| Formula | Case | Functional | Remark | Result |
|---|---|---|---|---|
| transition structure for formation of RuClF4 and SiCl3F via gas-phase ligand exchange of RuF5 with SiCl4 | multiplicity 4 | ωB97X-D3(BJ) | - | breaking Ru–F bond length 2.02 Å; Ru–F Mayer BO (bond being broken) 0.37; breaking Si–Cl bond length 2.39 Å; Si–Cl Mayer BO (bond being broken) 0.57; interatomic distance R(Ru-Cl) of the incipient bond 2.32 Å; Ru–Cl Mayer bond order (forming bond) 0.78 |
| activated complex in the gas-phase protolytic reaction between RuF5 and H2O2 that yields Ru(OOH)F4 and HF | multiplicity 4 | ωB97X-V | - | breaking Ru–F bond length 2.18 Å; Ru–F Mayer BO (bond being broken) 0.28; breaking H–O bond length 1.80 Å; H–O Mayer BO (bond being broken) 0.07; interatomic distance R(Ru-O) of the incipient bond 2.91 Å; Ru–O Mayer bond order (forming bond) 0.11 |
| the transition state of the gas-phase ligand exchange RuF5 + Al(C2H5)3 → Ru(C2H5)F4 + Al(C2H5)2F | quartet path | ωB97X-D3(BJ) | spin-contaminated | breaking Ru–F bond length 2.18 Å; Ru–F Mayer BO (bond being broken) 0.31; breaking Al–C bond length 2.40 Å; Al–C Mayer BO (bond being broken) 0.44; interatomic distance R(Ru-C) of the incipient bond 4.41 Å; Ru–C Mayer bond order (forming bond) 0.00 |